First-principles data

HSE06 on r2SCAN geometries predicts that the recoil ejection of HfCl from the surface of initially bare amorphous HfO2, then modified (O replaced by 2 Cl: 2.5 per nm²) (kick along the outward normal to the group HfCl as a whole with ligands that it shared with its neighbours, which has 3 Hf-O, 3 Hf-Cl and 1 Cl-Hf bonds to the surface and whose Hf lies 3.63 Å below the highest atom, 1.19 nm² cell at 0 K) (remark: not checked against measurements; a learned potential made the glass) has a frozen-atom removal energy (to take neutral HfCl far away with every atom frozen) of 19.36 eV.
r2SCAN predicts that the recoil ejection of F from the surface of clean Al(111) surface after addition of 29.0 F/nm² (F knocked outward at 0° to the surface normal, no atom higher, 2 F-Al bonds to the substrate, 0.83 nm² supercell at 0 K) (remark: this method missed its lab check on differences between elements' cohesive energies) has a frozen-atom removal energy (to take neutral F far away with every atom frozen) of 7.96 eV.
r2SCAN+rVV10 on r2SCAN geometries gives the recoil ejection of Si(CH3) from the surface of amorphous SiO2 with 4.1 Si-CH3 per nm² (kick along the outward normal to the group Si(CH3) as a whole, which has 3 Si-O bonds to the surface and whose Si lies 2.25 Å below the highest atom, 1.45 nm² cell at 0 K) (remark: not checked against measurements; a learned potential made the glass) a frozen-atom removal energy (to take neutral Si(CH3) far away with every atom frozen) of 15.59 eV.
r2SCAN+rVV10 on r2SCAN geometries gives the recoil ejection of F from the surface of 2×1 reconstructed Si0.5Ge0.5(100) surface, each dimer atom bearing one H, with F substituted for H at a density of 4.9 per square nanometre (fluorine at the very top of the slab, attached through 1 F–Si bond, recoiling perpendicularly outward, 0 K, 1.22 nm² cell) (remark: not checked against measurements) a frozen-atom removal energy (to take neutral F far away with every atom frozen) of 6.74 eV.
RPBE on r2SCAN geometries gives the recoil ejection of Br from the surface of initially bare Mo(110), then modified (added Br: 1.2 per nm²) (kick along the outward normal to the Br atom, which has 3 Br-Mo bonds to the surface and is outermost, 0.84 nm² cell at 0 K) (remark: the same calculation in r2SCAN missed its lab check on differences between elements' cohesive energies) a frozen-atom removal energy (to take neutral Br far away with every atom frozen) of 3.53 eV.
r2SCAN predicts that the recoil ejection of Cl from the surface of initially bare Si(100), with buckled dimers (p(2×2)), then modified (added Cl: 8.5 per nm²) (kick along the outward normal to the Cl atom, which has 1 Cl-Si bond to the surface and is outermost, 1.18 nm² cell at 0 K) (remark: this method missed its lab check on differences between elements' cohesive energies) has a frozen-atom removal energy (to take neutral Cl far away with every atom frozen) of 4.36 eV.